tetragonal ScRhCu2 in I4/mmm by MS2 → density of states within about 0.2 eV of the Fermi level 0.300 states/eV per atom, mean Fermi velocity 4.787 10⁵ m/s
V3WGa2C2 in P3m1 by r²SCAN+SOC → density of states within about 0.2 eV of the Fermi level 0.534 states/eV per atom
trigonal CoPd2Si6 in P-3m1, lattice parameters set to CoNi2Si6 values by DFT (PBEsol) → density of states within about 0.2 eV of the Fermi level 0.144 states/eV per atom
tetragonal BaVNiP2 in I-4m2 by DFT-LDA → density of states within about 0.2 eV of the Fermi level 0.522 states/eV per atom, spin polarisation near the Fermi level 41.92 %, largest spin moment on one atom 0.857 μB